1. tetragonal ordered Zr₀.₅Hf₀.₅O₂ (space group P4̄m2), under biaxial strain of +2% in the (001) plane: PET-OMat-S (machine-learned potential) (remark: without LO-TO splitting) maximum zone-center phonon frequency (no LO-TO splitting) 614 cm^-1
2. orthorhombic Te₂V₂O₉ (space group Fdd2), under biaxial strain of +2% in the (001) plane: DFT-PBE (remark: doubtful) hole eff. mass (directional harmonic avg.) 2.980 m0
3. monoclinic TaTiRe₂ (space group P2/m), under biaxial strain of -0.5% in the (001) plane: DFT-PBE first-shell Ti bond distance (max.) 2.789 Å, out-of-plane strain ε⊥ for the (001) orientation 0.525 %
4. Zn5S4Te (space group I-4m2), +1.5% biaxial strain in the (001) plane, other dimensions held: Stillinger-Weber (force field) E(ε) − E(0) 6.483 meV atom⁻¹, average of the two in-plane principal stresses (tension taken as positive) 3.063 GPa